Simulation summary

BaClBr(1 0 0) slab (P4/nmm), 12.3 Å film
functional: SCAN
ionization energy: 7.62 eV

ScTeI, atomically thin sheet
functional: PBEsol
remark: doubtful
ionization energy: 5.77 eV

Hg₅Se₂Te₃(1 0 0) slab (Imm2), 6.9 Å film
functional: revPBE+D3
ionization energy: 4.94 eV

β-silicon nitride(0001) slab, 5.8 Å film
functional: LDA
ionization energy: 6.62 eV

In₅P₃Sb₂(112̄0) slab (R3m), 6.5 Å film
functional: PBE
ionization energy: 4.95 eV

indium antimonide-I(1 1 0) slab, 4.7 Å film
functional: PBE
ionization energy: 4.79 eV
observed: ionisation energy 4.77 eV (single crystal, (110) face, 300 K, p-type, 5e14 cm-3, photoelectric emission)

MgSnSSe(112̄0) slab (R3m), 3.9 Å film
functional: LDA
ionization energy: 5.40 eV

InGaSe2 (R3m), sheet, 2 layers
functional: LDA
remark: doubtful
ionization energy: 5.88 eV